At the r2SCAN-D4//ωB97X-D3(BJ) level, the reactant complex of the gas-phase reaction MoO2Br2 + Si(NH2)(OSiH3)3 → MoO2(NH2)Br + SiBr(OSiH3)3 (singlet; second reactant: a molecular model of an amino group on oxide; surface modeled: silicon oxynitride) (remark: not checked against measurements) shows an enthalpy minus the summed enthalpies of the isolated reactants, all at 298 K of -64.5 kJ mol⁻¹.
At the HSE06-D3(BJ)//r2SCAN+rVV10 level, the reaction [C2H5O]* + MoO2Cl2 → Cl* + [C2H5O]MoO2Cl at a full inhibitor layer of ethanol (bound by EtOH + OH* → C2H5O* + H2O; 5.4 per nm²) on amorphous Al2O3 with 7.2 OH/nm² (1.11 nm² cell) (remark: not checked against measurements; an unconfirmed saddle; one patch of a glass that a learned potential made; the slab has a lower form) shows a ΔE‡ relative to the separated reactants of -0.62 eV and an energy barrier with respect to the adsorbed state of 0.32 eV.
According to HSE06-D3(BJ)//r2SCAN+rVV10, the reaction Co* + Cl* + Hhfac(g) → Co(hfac)* + HCl(g) at a top Co atom (originally bonded to 5 Cl) on CoCl2(10-14) (1.49 nm² cell) (remark: not checked against measurements) has a reaction energy of ligand uptake of 0.57 eV.
At the HISS + transition-state theory with a kT/h prefactor level, a Si dangling bond (backed by three O) near the interface of SiO2 on Si0.75Ge0.25(001) strained to Si (3.6 Å into the amorphous SiO2 from interface 2, total charge 0, reaction: Si• + H2 → Si-H + H) (remark: one path at one site in one model; the products have a lower arrangement; the same calculation in HSE06 missed its lab check) shows a log10(k_rev/s⁻¹) with zero-point energy correction at 125 °C of 10.5 and a log10(k_rev/s⁻¹) with zero-point energy correction at 400 °C of 11.7.